ordered BiSbS₁.₅Te₁.₅ (space group Cm, #8) / PBE+D3(BJ) (remark: doubtful: the gap is so narrow that the bands may be crossed or inverted) / computed bandgap energy 0.05 eV